{"formula": "Y4AgAl3", "sg": "P4/mmm, No. 123", "xc": "r2SCAN", "CIE 1976 lightness": 81, "redness (a*)": 1, "b* value": 3, "CIELAB chroma": 3}
{"formula": "YCoAg", "sg": "Cmcm, No. 63", "xc": "r2SCAN", "enthalpy of formation [eV per atom]": -0.16}
{"formula": "Tl6MnCl8", "sg": "Fm-3m", "xc": "r2SCAN+U+rVV10", "enthalpy of formation [eV per atom]": -1.21}
{"formula": "Cr5Rh6Zn", "sg": "Immm, No. 71", "xc": "r2SCAN", "computed Eg [eV]": 0.00}